## (110)-oriented silicon with hydrogen surface termination outside the reaction site, band of the bend of SiH bonded to Ge and two Si (2 modes per cell) at the reacting site before the step Cl* + H* → HCl(g) (at two bonded surface atoms (Si-Cl and Ge-H)), 1.3 nm² per periodic cell
rev-vdW-DF2 results
remark: not checked against measurements
infrared intensity per cell for polarization perpendicular to the surface: 1.9 km/mol

## Q³ α-cristobalite SiO$_{2}$(101) surface (4.9 SiOH nm⁻²), band of the O-H stretch of hydrogen-bonded OH bonded to In and Si (one mode per cell) at the reacting site after the step O-H* + InMe3 → O-InMe2* + CH4, 1.6 nm² per periodic cell
rev-vdW-DF2 results
remark: not checked against measurements; the product may have lower forms
infrared intensity per cell for polarization perpendicular to the surface: 1.6 km/mol